DFT results

formula	space group	system	method	remark	highest saddle-point energy along the Cd diffusion path relative to bulk Cd [eV]
titanium boride (TiB₂)	P6/mmm, No. 191	Cdᵢ diffusion	PBEsol on r2SCAN geometries	not checked against measurements; may not be converged with the cell's size	15.52